Computed values

beta-germanium nitride [P63/m] | HSE06 | calculated Eg: 3.72 eV
Ga5P3Sb2 [R3m], uniaxial [11-20] strain of +0.8% | SevenNet-0 (machine-learned potential) | atomic volume: 24.0 Å3/atom
KRuF6 (potassium hexafluororuthenate(V)) [R-3] | HISS (remark: doubtful) | electron effective mass: 8.37 m_e
TaFeCoSi [F-43m] | BEEF-vdW (remark: without LO-TO splitting) | top zone-centre optical mode: 282 cm-1
Ga3AlAs2Sb2 [R3m], uniaxial [1-100] strain of -1% | Hartree-Fock | calculated Eg: 5.57 eV
MgZrCu [P4/nmm] | PET-OMat-S (machine-learned potential) | enthalpy of formation: -0.12 eV/atom
Hf2NbAlC4 [Pmmm] | SevenNet-l3i5 (machine-learned potential) | B0: 230 GPa
Sc2Cu2C [R-3m] | vdW-DF2 (remark: doubtful: it includes the strain energy of another functional's geometry) | enthalpy of formation: -0.32 eV/atom
SrAgZn [P4/nmm], lattice parameters set to SrPtZn values | r2SCAN | ρλ figure of merit for c-axis transport: 29.68 10⁻¹⁶ Ω m²
CaCu2SiSe4 [I-42m] | SevenNet-0 (machine-learned potential) (remark: doubtful: it relaxed to a cell whose proportions differ from the given one's by over 8%) | frequency of the lowest Γ-point optical mode (negative values denote imaginary frequencies): 45.47 cm-1
Sc3RhZn2 [P4/mmm] | vdW-DF3-opt1 | calculated Eg: 0.00 eV
Cs2NaAsBr2Cl4 [I4/mmm] | HSE06 | calculated Eg: 3.61 eV
α-Sn [Fd-3m], +1.5% biaxial strain in the (001) plane | PET-MAD-S 1.6 (machine-learned potential) | strain-induced change in total energy: 2.399 meV atom⁻¹ | direction-averaged in-plane stress σip (positive for tension): 0.762 GPa
MnPtNi4 [P2/m] | PBEsol | net magnetization: 1.00 μB per atom
MnIrCoGe [F-43m] | WC | net magnetization: 1.25 μB per atom
Sb4AlNAs4 [I-4], +1% uniaxial strain along [110] | PET-OMAD-S (machine-learned potential) (remark: doubtful: the cells may differ in a second way, such as a distortion that only some of them made, so their differences needn't come from the stated change) | atomic volume: 23.8 Å3/atom
Ag2HgSiSTe3 [Cm] | HSE06 | atomic volume: 29.9 Å3/atom
GeBiTe2Se [C2], +1% biaxial strain in the (001) plane | BEEF-vdW | atomic volume: 36.2 Å3/atom
YNbP2 [R-3m] | PET-MAD-S 1.6 (machine-learned potential) | B0: 121 GPa
RbSbO2 [C2/c] | HSE06+BSE | Eb (lowest direct exciton): 0.768 eV
Ir2CuAl6 [P-3m1] | PBEsol | atomic volume: 16.4 Å3/atom
LiAgCdSiSe3Te [P1] | HSE06 | average bond length from Li to its 4 closest atoms: 2.585 Å
Ta3CN2 [Cm] | r2SCAN | DOS within ~0.2 eV of EF: 0.456 states/eV per atom | direction-averaged Drude plasma frequency: 4.028 eV | directionally averaged resistivity–mean free path product: 12.89 10⁻¹⁶ Ω m²
SrZn2GeSi [Fmm2] | PET-OMAD-S (machine-learned potential) | atomic volume: 19.1 Å3/atom
rhombohedral boron nitride, uniaxial [11-20] strain of -1% | rev-vdW-DF2 | frequency of the lowest Γ-point optical mode (negative values denote imaginary frequencies): 739.0 cm-1 | mean κ_lat (T = 300 K): 191.7 W/mK | κ_lat ⊥ c at 300 K: 284.3 W/mK | isotopically pure lattice thermal conductivity κ_pure at 300 K, averaged over x, y and z: 240.7 W/mK; vs lab value: unstrained BN (cubic, F-43m): thermal conductivity = 760 W/(m K) (300 K); unstrained BN (hexagonal, P63/mmc): thermal conductivity = 400 W/(m K) (in the basal plane, 298 K, bulk, approximate)
FeV [Pm-3m] | HSE06 (remark: doubtful) | DOS within ~0.2 eV of EF: 0.379 states/eV per atom | electron spin polarization in an energy window around EF: 25.66 % | maximum site-projected spin moment: 3.126 μB; vs lab value: ordered moment = 1.14 μB (CsCl type, ordered, for Fe, approximate, derived from sublattice moments of 80% ordered sample)
Ir2PdZn3 [P4/mmm] | HSE06 | calculated Eg: 0.00 eV
Sc4Au3Al [R-3m], pressurized to 3 GPa | MACE-MPA-0 (machine-learned potential) (remark: without LO-TO splitting) | top zone-centre optical mode: 259 cm-1
MgSiAs2 (magnesium silicon arsenide) [Pna21] | PBEsol | mean electronic dielectric constant ε∞: 10.14 | n∞ (orientational average): 3.184
KNa2H3F6 [C2/m] | HSE06+BSE | Eb (lowest direct exciton): 2.301 eV | EX (lowest bright state): 6.963 eV | index of refraction n at a wavelength of 589 nm accounting for electron-hole attraction: 1.370
Ru4Al3Si [Pmmm] | PBEsol | atomic volume: 12.9 Å3/atom
WIn2AsO8 [Cmmm], lattice parameters set to WIn2SbO8 values | TPSS | calculated Eg: 0.00 eV